Simulation summary

ScRu2Ge2 (I4/mmm) / hybrid DFT (HSE06) / incompressibility 162 GPa
D03 triiron aluminide, Mo dopant on an Al site, 1 in 8 / DFT-PBEsol (remark: doubtful) / substitutional energy 0.7 eV
Mn2Co3PtNi2 (Cmmm) / DFT-PBEsol / incompressibility 213 GPa
cubic Au4Al (P213, cubic) / DFT-PBEsol / E_f -0.2 eV/atom
Pd3Au2Al (Cmmm), (010) surface, 6.2 Å film / DFT (r2SCAN) / specific surface energy 1.5 J m⁻²
monoclinic Ba4BiTeO (P21/m, monoclinic), neutral Ba vacancy (14-fold site), 28-atom cell, from the pure elements / DFT-PBEsol / defect formation energy 0.2 eV
trigonal Pt8Ag (0001) (P-31m, trigonal), 6.8 Å film / DFT (r2SCAN) / specific surface energy 1.7 J m⁻²
orthorhombic magnesium orthogermanate (Fddd, orthorhombic) / DFT (r2SCAN) / E_f -2.4 eV/atom
CeRh2Sn2 (P4/nmm) / mBEEF / density of electronic states g(E) within roughly 0.2 eV on either side of the Fermi level 1.518 states/eV per atom / spin polarization ratio near the Fermi energy 60.03 % / largest on-site spin moment 0.932 μB
hexagonal iron tetraboride (10-10) (P63/mmc, hexagonal), 9.9 Å film / hybrid DFT (HSE06) / magnetic moment per atom 0.4 μ_B/atom
monoclinic CrPtNi3 (C2/m, monoclinic) / DFT (r2SCAN) / volume 12 Å³ per atom
trigonal Sr6NiPt (P312, trigonal) / DFT (r2SCAN) / volume 42 Å³ per atom
hexagonal HfMo2N3 (P6322, hexagonal) / PET-OMat-S (machine-learned potential) / Voigt–Reuss–Hill shear modulus 162.4 GPa / isotropic Young's modulus in the Voigt–Reuss–Hill (VRH) scheme 411.8 GPa / second-order elastic constant C11 427.6 GPa / second-order elastic constant C12 188.9 GPa / second-order elastic constant C13 209.7 GPa / second-order elastic constant C33 642.1 GPa
alpha-La2W2O9, K dopant on a W site (5-fold site), 1 in 4 / v2-sregTM / total spin moment per cell 5 μB / largest on-site spin moment 0.939 μB
δ-Pd2Al3 (11-20), 8.4 Å film / hybrid DFT (HSE06) / work function 4.8 eV
tetragonal TaWMoSi6 (I4mm, tetragonal) / rev-vdW-DF2 / density of electronic states g(E) within roughly 0.2 eV on either side of the Fermi level 0.195 states/eV per atom